DFT results

V_Si near SiO₂/4H-SiC on the polar (0001) and (000-1) faces, 3.2 Å inside 4H-SiC from interface 1, SiO₂/4H-SiC on the (0001) Si face
functional: HSE06
remark: one site in one model; the defect moves or rebonds away from this site; this method missed its lab check
transition level above valence band of 4H-SiC (+2/+1): 1.16 eV
transition level above valence band of 4H-SiC (+1/-1): 1.87 eV